{"compound": "the reaction Al(acac)(CH3)2* → Al(CH3)2* + acac* on Rh(111)", "system": "acac: acetylacetonate", "method": "harmonic transition-state theory on optB88-vdW//rev-vdW-DF2", "remark": "the same calculation in rev-vdW-DF2 missed its lab check on barriers", "log10 of the backward rate constant in s⁻¹ (300 °C, per site at unit coverages)": 11.2, "log10 of the reaction probability per collision from the gas (300 °C)": 0.0}
{"compound": "reaction SiCH3* → CH3* + Si* on Si-terminated tetragonal MoSi2(112)", "method": "harmonic transition-state theory on optB88-vdW//rev-vdW-DF2", "remark": "the same calculation in rev-vdW-DF2 missed its lab check on barriers", "log10 of the backward rate constant in s⁻¹ (300 °C, per site at unit coverages)": 0.0}
{"compound": "Ru(10-11): SiHSiH* → 2 SiH*", "method": "harmonic transition-state theory on RPBE//rev-vdW-DF2", "log10 of the backward rate constant in s⁻¹ (300 °C, per site at unit coverages)": 5.9}
{"compound": "reaction Ti(cyclo[CCHCHCHCH])* → Ti* + cyclo[CCHCHCHCH]* on Si-terminated C54-TiSi2(111) precovered with 2.2 Ti(Cp) per nm²", "system": "surface cell area 1.82 nm²", "method": "harmonic transition-state theory on optB88-vdW//rev-vdW-DF2", "remark": "the same calculation in rev-vdW-DF2 missed its lab check on clean surfaces' barriers; the program warned about an electronic state; only an estimate, as no saddle converged", "log10 of the backward rate constant in s⁻¹ (300 °C, per site at unit coverages)": 9.6}
{"compound": "the reaction Mo(NO)* → Mo* + NO* on Mo(110)", "method": "harmonic transition-state theory on RPBE//rev-vdW-DF2", "log10 of the backward rate constant in s⁻¹ (300 °C, per site at unit coverages)": 7.8}
{"compound": "Al(Me-amd)(CH3)2* → Al(CH3)2* + Me-amd* on Al/Co-terminated CoAl(110)", "system": "Me-amd: N,N'-dimethylacetamidinate", "method": "harmonic transition-state theory on RPBE//rev-vdW-DF2", "remark": "the barrier may be far too high, as the path may not begin at the reactant's lowest pose", "log10 of the backward rate constant in s⁻¹ (300 °C, per site at unit coverages)": 3.8, "log10 of the reaction probability per collision from the gas (300 °C)": -14.3}
{"compound": "reaction Mo((CH3)3CNH)((CH3)3CN)(NH2)* → Mo((CH3)3CNH)((CH3)3CN)(NH)* + H* on Mo/N-terminated β-Mo2N(001)", "method": "harmonic transition-state theory on RPBE//rev-vdW-DF2", "log10 of the backward rate constant in s⁻¹ (300 °C, per site at unit coverages)": 2.0}
{"compound": "elementary step WBr5* + * → WBr4* + Br* on tetragonal WSi2(112) with Si termination", "method": "harmonic transition-state theory on RPBE//rev-vdW-DF2", "remark": "the surface itself rearranges; the barrier may be too low, as DFT didn't follow the whole path", "log10 of the backward rate constant in s⁻¹ (300 °C, per site at unit coverages)": 6.5}
{"compound": "the reaction H2* → 2 H* on Ir(111) precovered with 3.1 acac per nm²", "system": "1.61 nm² cell, acac: acetylacetonate", "method": "harmonic transition-state theory on rev-vdW-DF2", "remark": "this method missed its lab check on clean surfaces' barriers; the layer rearranges into a lower form than its reference; the layer has a lower arrangement that the search missed; the search may have missed a lower arrangement of the layer; no saddle, as the path falls straight to the products", "log10 of the backward rate constant in s⁻¹ (300 °C, per site at unit coverages)": 8.3}
{"compound": "the reaction Al(CH3CH(CH2)CH3)2(CH3)* → Al(CH3CH(CH2)CH3)2* + CH3* on Al-terminated Al3Ta(110)", "method": "harmonic transition-state theory on optB88-vdW//rev-vdW-DF2", "remark": "the same calculation in rev-vdW-DF2 missed its lab check on barriers", "log10 of the backward rate constant in s⁻¹ (300 °C, per site at unit coverages)": 8.0, "log10 of the reaction probability per collision from the gas (300 °C)": 0.0}
{"compound": "reaction Al(N(CH3)2)2(iPr-amd)* → Al(N(CH3)2)(iPr-amd)* + N(CH3)2* on Al/Ni-terminated NiAl(110)", "system": "iPr-amd: N,N'-diisopropylacetamidinate", "method": "harmonic transition-state theory on RPBE//rev-vdW-DF2", "log10 of the backward rate constant in s⁻¹ (300 °C, per site at unit coverages)": 3.9, "log10 of the reaction probability per collision from the gas (300 °C)": -18.2}
{"compound": "Me-amd* + SiI3* formation from SiI3N(C(CH3)(NCH3))(CH3)* on (111)-oriented, Si-terminated CoSi2", "system": "Me-amd: N,N'-dimethylacetamidinate", "method": "harmonic transition-state theory on r²SCAN+rVV10//rev-vdW-DF2", "remark": "the same calculation in rev-vdW-DF2 missed its lab check on barriers; only an estimate, as no saddle converged", "log10 of the backward rate constant in s⁻¹ (300 °C, per site at unit coverages)": -9.2, "log10 of the reaction probability per collision from the gas (300 °C)": -5.8}